Task: estimate the r2SCAN+rVV10 result for Ba2CoO2Cl2 (I4/mmm, no. 139).
Answer: electronic density of states near the Fermi level (within about 0.2 eV) 0.079 states/eV per atom, spin polarization near the Fermi level -27.37 % and maximum local spin moment 2.560 Bohr magnetons

Q: What does rev-vdW-DF2 give for HfZrI4Cl2 (C2, no. 5) (under biaxial strain of -1% in the (001) plane)?
A: The V/N is 34 Å³ per atom.